First-principles data

DD-PBE0 on HSE06 geometries gives a defect pair of lanthanum incorporated on the hafnium sublattice and sulfur incorporated on the oxygen sublattice (La_Hf–S_O) in baddeleyite-type HfO2 (charge 0, spin 1/2, on the O site with 3 Hf at a mean 2.08 Å, about C1 symmetry, nucleus: O with 3 Hf at 2.06 to 2.24 Å and 1 S at 2.32 Å, 2.32 Å from the atom with the most spin) (remark: this charge is never the stable one) an isotropic ¹⁷O hyperfine coupling a of -56.2 MHz, an axial ¹⁷O hyperfine coupling b (A∥ = a + 2b) of -49.4 MHz, a quadrupole coupling eQVzz/h of ¹⁷O of -3.42 MHz and a net spin on the atom (in its Voronoi cell) of 0.294 electrons.